Computed values

Formula & Case & Method & Remark & Result \\
\hline
Si(100)-(2×1), with one H on each dimer atom & SiHCl3 adsorbed, 1.18 nm² cell, gas at 10 Pa & transition-state theory on r2SCAN+rVV10 & not checked against measurements & log10 θ$_{eq}$ of the intact molecule at 250 °C, neglecting reactions -9.8 \\
amorphous TiO$_{2}$ surface bearing 4.1 OH groups per nm² & MoCl5 adsorbed on a full inhibitor layer of acetylacetone (enol) (bound by Hacac + OH* → C5H7O2* + H2O; 2.0 per nm²), in-plane cell area 1.46 nm², pressure of the gas 10 Pa & transition-state theory on rev-vdW-DF2//r2SCAN+rVV10 & not checked against measurements; one patch of a glass that a learned potential made; with estimated vibrations & log10 θ$_{eq}$ of the intact molecule at 400 °C, neglecting reactions -8.0 \\
amorphous HfO2 with 6.7 OH per nm² & HfCl4 adsorbed on a full inhibitor layer of pyrrole (bound by pyrrole + OH* → C4H4N* + H2O; 3.3 per nm²), 1.19 nm² cell, gas at 10 Pa & transition-state theory on HSE06-D3(BJ)//r2SCAN+rVV10 & not checked against measurements; one patch of a glass that a learned potential made; with estimated vibrations & log10 θ$_{eq}$ of the intact molecule at 250 °C, neglecting reactions -3.7 \\
bare Ru(0001) & diethyl sulfide adsorbed, 1.01 nm² cell, gas at 10 Pa & transition-state theory on rev-vdW-DF2//r2SCAN+rVV10 & this method missed its lab check on desorption & log10 θ$_{eq}$ of the intact molecule at 250 °C, neglecting reactions 0.0 \\
methylated amorphous SiO$_{2}$ with 2.8 × 10¹⁴ Si-CH$_{3}$/cm² and 1.4 × 10¹⁴ OH/cm² (SiOCH model) & (cyclopentadienyl)tris(dimethylamido)hafnium adsorbed, in-plane cell area 1.45 nm², pressure of the gas 10 Pa & transition-state theory on HSE06-D3(BJ)//r2SCAN+rVV10 & not checked against measurements; one patch of a glass that a learned potential made; the slab may have a lower form & log10 θ$_{eq}$ of the intact molecule at 250 °C, neglecting reactions -5.9 \\
amorphous Si$_{3}$N$_{4}$ film surface with NH$_{2}$ and NH site densities of 4.3 and 4.3 nm⁻², respectively & (cyclopentadienyl)tris(dimethylamido)hafnium adsorbed on a full inhibitor layer of acetylacetone (enol) (bound by Hacac + NH2* → C5H7O2* + NH3; 3.4 per nm²), less one molecule per cell,, in-plane cell area 1.16 nm², pressure of the gas 10 Pa & transition-state theory on r2SCAN+rVV10 & not checked against measurements; one patch of a glass that a learned potential made; the slab has a lower form; with estimated vibrations & log10 θ$_{eq}$ of the intact molecule at 250 °C, neglecting reactions -7.4 \\
bare Cu(111) slab & methoxo(methyl)bis(methylcyclopentadienyl)hafnium adsorbed on a full inhibitor layer of ethanol (bound by EtOH → C2H5O* + ½ H2; 4.7 per nm²), less one molecule per cell,, in-plane cell area 1.48 nm², pressure of the gas 10 Pa & transition-state theory on r2SCAN+rVV10 & not checked against measurements; the inhibitors move aside, over an unknown barrier; with estimated vibrations & log10 θ$_{eq}$ of the intact molecule at 250 °C, neglecting reactions -6.6 \\
bare W(110) & triethylaluminium adsorbed, 1.13 nm² cell, gas at 10 Pa & transition-state theory on optB88-vdW//r2SCAN+rVV10 & not checked against measurements; a lower, reacted state exists & log10 θ$_{eq}$ of the intact molecule at 250 °C, neglecting reactions 0.0 \\
amorphous Al2O3 with 7.2 OH per nm² & trimethylgallium adsorbed, 1.11 nm² cell, gas at 10 Pa & transition-state theory on optB88-vdW//r2SCAN+rVV10 & not checked against measurements; includes a surface proton's move; one patch of a glass that a learned potential made; the slab has a lower form & log10 θ$_{eq}$ of the intact molecule at 250 °C, neglecting reactions -3.3 \\
bare Pt(111) & tetrakis(dimethylamido)hafnium adsorbed on a full inhibitor layer of ethanol (bound by EtOH → C2H5O* + ½ H2; 4.2 per nm²), less one molecule per cell,, 1.67 nm² cell, gas at 10 Pa & transition-state theory on optB88-vdW//r2SCAN+rVV10 & not checked against measurements; with estimated vibrations & log10 θ$_{eq}$ of the intact molecule at 250 °C, neglecting reactions -4.0 \\
amorphous MoO$_{3}$ surface bearing 4.1 OH groups per square nanometer, a model of the native oxide on Mo metal & MoO2Br2 adsorbed, in-plane cell area 1.46 nm², pressure of the gas 10 Pa & transition-state theory on ωB97M-V//r2SCAN+rVV10 & not checked against measurements; one patch of a glass that a learned potential made & log10 θ$_{eq}$ of the intact molecule at 250 °C, neglecting reactions -7.8 \\
bare TiN(100) & trimethylgallium adsorbed, 1.16 nm² cell, gas at 10 Pa & transition-state theory on r2SCAN+rVV10 & not checked against measurements & log10 θ$_{eq}$ of the intact molecule at 250 °C, neglecting reactions -0.5 \\
bare Mo(110) slab & Mo(C6H6)2 adsorbed on a full inhibitor layer of acetic acid (bound by AcOH → C2H3O* + O* + ½ H2; 3.9 per nm²), less one molecule per cell,, in-plane cell area 1.54 nm², pressure of the gas 10 Pa & transition-state theory on r2SCAN+rVV10 & not checked against measurements; a structure isn't fully relaxed; with estimated vibrations & log10 θ$_{eq}$ of the intact molecule at 250 °C, neglecting reactions -2.4 \\
bare tetragonal W2N(001), of the β-Mo2N type & RuO4 adsorbed, 1.46 nm² cell, gas at 10 Pa & transition-state theory on rev-vdW-DF2//r2SCAN+rVV10 & not checked against measurements; its electronic state is in doubt; the slab has a lower form & log10 θ$_{eq}$ of the intact molecule at 250 °C, neglecting reactions 0.0 \\
bare C54 TiSi$_{2}$(001) surface & MoCl5 adsorbed on a full inhibitor layer of (dimethylamino)trimethylsilane (bound by SiMe3(NMe2) → SiC3H9* + C2H6N*; 1.3 per nm²), less one molecule per cell,, in-plane cell area 1.57 nm², pressure of the gas 10 Pa & transition-state theory on rev-vdW-DF2//r2SCAN+rVV10 & not checked against measurements; the inhibitors move aside, over an unknown barrier; the slab has a lower form; with estimated vibrations & log10 θ$_{eq}$ of the intact molecule at 400 °C, neglecting reactions 0.0 \\
hydroxylated monoclinic ZrO$_{2}$ ($\bar{1}$11) surface with a bridging OH density of 4.5 nm⁻² & bis(ethylcyclopentadienyl)ruthenium adsorbed on a full inhibitor layer of butanal (bound by butanal + H* → C4H9O*; 3.0 per nm²), less one molecule per cell,, in-plane cell area 1.33 nm², pressure of the gas 10 Pa & transition-state theory on r2SCAN+rVV10 & not checked against measurements; with estimated vibrations & log10 θ$_{eq}$ of the intact molecule at 250 °C, neglecting reactions -4.2 \\
Cu2O(100) with 5.6 bridging OH per nm² (a model of copper's native oxide) & (benzene)(1,3-cyclohexadiene)ruthenium adsorbed, 1.43 nm² cell, gas at 10 Pa & transition-state theory on rev-vdW-DF2//r2SCAN+rVV10 & not checked against measurements & log10 θ$_{eq}$ of the intact molecule at 250 °C, neglecting reactions -7.3 \\